{"formula": "monoclinic ScGa₃In₂N₆", "sg": "#6", "xc": "RPBE", "remark": "doubtful: it includes the strain energy of another functional's geometry", "mixing enthalpy with respect to P21/m Sc₂InN₃ and P21/m Ga₂InN₃ [meV per atom]": 49.41}